Crystal	Symmetry	System	Functional	Work function φ [eV]
tetragonal Ge2Mo	-	(001) face	r²SCAN	4.50
Al19Ir8Li9	P-31m	(11-24) face	r²SCAN	4.08
Co3SbTe2	Cmcm	(110) face	r²SCAN	4.85
Er6Pd2Pt	P-62m	(10-10) face	r2SCAN+rVV10	3.03